Calculated properties

crystal; symmetry; system; method; remark; lowest stable defect charge state [e]
zinc-blende BP; F-43m; oxygen on the phosphorus site; r²SCAN with HSE06 band edges; "a lower state may be missing; a charge may not be stable; this method missed its lab check"; -1
2H-WS2; P63/mmc; strontium on the tungsten site; HSE06 hybrid DFT; "a further charge may be stable; a lower state may be missing"; -2
4H-SiC; P63mc; manganese in an interstitial position; DD-RSH-CAM; "a lower state may be missing; a charge may not be stable; a further charge may be stable; this method missed its lab check"; -1
HfZrO4; P21; nitrogen on the oxygen site, ordered alloy, Wyckoff position 2a, neighbors: 2 Zr + 1 Hf + 1 O, mean distance 2.21 Å; DD-RSH-CAM; "a further charge may be stable; this method missed its lab check"; -1
GeSi3; P-4m2; sodium on the germanium site, alloy with ordered site occupancies; DD-RSH-CAM; "a charge may not be stable; a further charge may be stable; this method missed its lab check"; -1
α-Si3N4; P31c; palladium on the silicon site, Wyckoff position 6c, coordinated by 4 N at an average distance of 1.74 Å; DD-RSH-CAM; -; -4
ZrO2; Pca21; interstitial Au; DD-RSH-CAM; "a lower state may be missing; the carriers may be the host's own; a further charge may be stable; the guest may have taken a host atom's site; this method missed its lab check"; -1
h-BN; P63/mmc; Pb on B's site; DD-RSH-CAM; "a charge may not be stable; this method missed its lab check"; -2
B-Ta2O5; C2/c; iridium on the tantalum site; r²SCAN with HSE06 band edges; -; -2
3R-MoS2; -; hydrogen on the sulfur site, Wyckoff 3a site, 3-fold coordinated by Mo, mean neighbour distance 2.40 Å; HSE06 hybrid DFT; this method missed its lab check; -1
rock-salt MgO; -; palladium in an interstitial position; HSE06 hybrid DFT; "a lower state may be missing; this method missed its lab check"; 0.00
2H-MoSe2; P63/mmc; Zr on Mo's site; DD-RSH-CAM; -; -2
zinc-blende GaAs; -; chromium in an interstitial position; DD-RSH-CAM; "a lower state may be missing; a further charge may be stable; this method missed its lab check"; 0.00
diamond-cubic Ge; -; selenium at a substitutional site; HSE06 hybrid DFT; "a further charge may be stable; this method missed its lab check"; 0.00
cubic InAs; F-43m; iridium on the indium site; HSE06 hybrid DFT; this method missed its lab check; 0.00
2H-WSe2; -; nickel on the tungsten site; r²SCAN+rVV10 with HSE06 band edges; "a charge may not be stable; a further charge may be stable; this method missed its lab check"; -2